crystal, case, functional, remark, result
"decomposition of adsorbed SiI₃N(C(CH₃)(NCH(CH₃)₂))(CH(CH₃)₂) to adsorbed N,N'-diisopropylacetamidinate and adsorbed SiI₃ on the silicon-terminated (111) surface of CoSi₂", "iPr-amd: N,N'-diisopropylacetamidinate", rev-vdW-DF2, "not checked against measurements; a lower, chelated state may have been missed", "surface reaction energy ΔE, each adsorbate in its own cell -1.99 eV"
amorphous phase of In-Ga-Zn-O with 2:1:1 cation stoichiometry, "O atom (neighbours Ga at 1.84 Å (which has 4 O), Zn at 2.01 Å (4 O), In at 2.10 Å (5 O); 2.46 Å from the defect) at an O vacancy (charge +2; the missing O was bonded to 2 In and 1 Zn; nearest metals In at 2.2 Å, Zn at 2.4 Å, In at 2.4 Å, In at 3.1 Å and Zn at 3.2 Å)", LAK on r2SCAN geometries, such values missed their lab check; a learned potential made the glass, ¹⁷O quadrupolar coupling constant C_Q 3.67 MHz; asymmetry η_Q of the quadrupole coupling tensor 0.78